reaction Ru(acac)(CO)2* → Ru(acac)(CO)* + CO* on Ru(10-15), acac: acetylacetonate by rev-vdW-DF2 (remark: this method missed its lab check; the barrier may be too low, as DFT didn't follow the whole path) => activation barrier from the adsorbed reactant 0.27 eV
CHCHCHCCCH* → CHCHCHCC* + CH* on the Si-terminated (10-11) surface of hexagonal MoSi2 by RPBE//rev-vdW-DF2 => activation barrier from the adsorbed reactant 1.47 eV
CH2C(O)CHC(C)O* dissociation into CC(O)CHCO* and CH2* on Co(0001) by RPBE//rev-vdW-DF2 => activation barrier from the adsorbed reactant 1.00 eV
SiH3SiH2* dissociation into SiH3* and SiH2* on Cu(111) by RPBE//rev-vdW-DF2 => activation barrier from the adsorbed reactant 0.16 eV